formula, case, theory, remark, "ΔE_seg (bulk Ru substitutional reference, negative = exothermic segregation) [eV]"
Sb at the (10-11)[1-210] symmetric tilt grain boundary in hcp Ru, "substituting for Ru 2.3 Å from the boundary plane, one solute atom per 0.66 nm²", r2SCAN meta-GGA, this method missed its lab check, -0.19